{"formula": "Mg4BiPN6", "sg": "Cm", "xc": "PET-OMat-S+D3(BJ) (machine-learned potential)", "bulk modulus B [GPa]": 125}